RPBE-D3//r2SCAN+rVV10 gives HCl on an a-InGaZnO4 surface with an OH density of 6.9 nm⁻² (molecular adsorbate, areal density 0.86 nm⁻²) (remark: not checked against measurements; one small patch, and a learned potential made the glass; the surface is metastable, as it has a lower form; at best metastable, as a reacted form is lower in r2SCAN+rVV10) an adsorption energy (negative if bound) of -0.26 eV. r2SCAN+rVV10 predicts that the ligand transfer F* + Hacac → acac* + HF, which hands acac to a top Sc atom (originally bonded to 5 F) on 5-fold site on the ScF3(100) surface (surface unit cell of 1.62 nm²) (remark: not checked against measurements) has an adsorption energy before reaction (negative if bound) of -1.89 eV, a reaction energy (from the separated reactants to the separated products) of -0.86 eV, a reaction energy (from the separated reactants to the adsorbed products, before desorption) of -1.83 eV and a desorption energy of the gaseous product of 0.97 eV. LC-ωPBE-D3(BJ)/SMD//B3LYP-D4 gives the aqueous cleavage of the Ge-O bond of Ge(OH)3-OGeH3 (a cluster model of GeO2) by F⁻ (3 further explicit waters, etchant at 1 mol/L, associative path) (remark: this method missed its lab check) a Gibbs energy of the product complex relative to the separated reactants (25 °C) of 34.6 kJ/mol. PBEsol predicts that the tetragonal polymorph of Hf0.5Zr0.5O2 (P42/nmc) with titanium replacing 6.25% of the host cations (in-plane lattice fixed to the polar phase's (111) plane at -1% biaxial strain, most stable orientation of this phase, one Hf15Zr15Ti2O64 special quasirandom structure) (remark: not checked against measurements; the tetragonal cell is distorted, and is tetragonal only on average) has a shortest edge of the pseudocubic cell of 5.067 Å, a middle edge of the pseudocubic cell of 5.089 Å and a longest edge of the pseudocubic cell of 5.214 Å. ωB97M(2)//ωB97M-V gives the gas-phase reaction Hf(OMe)3(OEt) → HfH(OMe)3 + MeCHO (remark: not checked against measurements; the saddle lies below the separated products) an activation enthalpy at 298 K (one step) of 200.3 kJ/mol. harmonic transition-state theory on r2SCAN+rVV10//rev-vdW-DF2 predicts that the surface reaction TaBr* + H* → Ta* + HBr* on the Si-terminated TaSi2(10-12) surface (remark: the same calculation in rev-vdW-DF2 missed its lab check on barriers; the saddle is mainly another motion than the bond's breaking) has a log10 of the forward rate constant in s⁻¹ (200 °C, per site at unit coverages) of -18.3, a log10 of the forward rate constant in s⁻¹ (300 °C, per site at unit coverages) of -12.6, a log10 of the forward rate constant in s⁻¹ (400 °C, per site at unit coverages) of -8.6 and a log10 of the backward rate constant in s⁻¹ (300 °C, per site at unit coverages) of 12.8. PBEsol (partly with r2SCAN force constants) + T-matrix and Boltzmann transport predicts that a sulfur-for-oxygen substitution (SO) in rock-salt magnesium monoxide (neutral point defects, number density 1·10²⁰ cm⁻³) (remark: the same calculation in r2SCAN missed its lab check) has a reduction of the lattice thermal conductivity at 300 K of 22 % and an added thermal resistivity at 300 K of 5.3 m K/kW. HSE06 on r2SCAN geometries predicts that an O atom (bonded to 3 Ga; 3.12 Å from the defect) at an O vacancy holding one H (charge -1; as H on metal; the missing O was bonded to 4 Ga; nearest metals Ga at 1.9 Å, Ga at 2.1 Å, Ga at 2.2 Å, Ga at 2.3 Å and Ga at 3.2 Å) in a-Ga2O3 (remark: such values missed their lab check; a learned potential made the glass; metals trap two of the electrons, and in HSE06 such forms are almost never as stable as charge +1) has a quadrupole coupling C_Q of ¹⁷O of 5.59 MHz. B2GP-PLYP-D3(BJ)//ωB97X-D3(BJ) predicts that the gas-phase dissociation dmae → (CH3)2NCH2CH2 + O (parent molecule: 2-dimethylaminoethoxyl radical) (remark: not checked against measurements) has a bond dissociation energy at 0 K of 3.81 eV. PBEsol on rescaled r2SCAN geometries predicts that an unsupported Ø 1.16 nm nanowire with [110] axial orientation, made of rhodium monosilicide (RhSi) [P2_13] (54 atoms/cell, cell formula Rh27Si27, 300 K, I ∥ wire axis) (remark: not checked against measurements) has a ballistic conductance (Fermi level shifted by -0.2 eV) of 1.88 G₀, a ballistic conductance (Fermi level shifted by -0.1 eV) of 2.47 G₀, a ballistic conductance (Fermi level shifted by +0.1 eV) of 2.56 G₀ and a ballistic conductance (Fermi level shifted by +0.2 eV) of 2.27 G₀. r2SCAN gives substitutional F at the O site in a-InGaZnO with In:Ga:Zn = 1:1:2 (O site with bonds of 1.92 Å to Ga, 1.94 and 2.03 Å to Zn and 2.20 Å to In before substitution) (remark: a learned potential made the glass; not checked against measurements; one site in one model) a reaction energy of filling the O vacancy (negative if favourable) (from ½F2, charge 0 when empty and +1 when filled, Fermi level at the conduction band minimum) of -4.79 eV and a reaction energy of filling the O vacancy (negative if favourable) (from ½F2, charge +2 when empty and +1 when filled, Fermi level at the conduction band minimum) of -4.37 eV. PBEsol on r2SCAN geometries predicts that the (0001) intrinsic stacking fault with ...ABABCBCB... stacking in indium mononitride (InN) [P6_3mc] (remark: not checked against measurements) has a fault energy of 34.4 mJ/m².